Simulation summary

Q: What does r²SCAN give for As substituting for Si at the Σ3 (111)[1-10] symmetric tilt grain boundary in diamond-cubic Si (substituting on the most open Si site, charge 0, one solute atom per 1.16 nm²) (remark: not checked against measurements; a carrier is delocalized, so it depends on the cell's size)?
A: The ΔE_seg (bulk Si substitutional reference, negative = exothermic segregation) is -0.01 eV.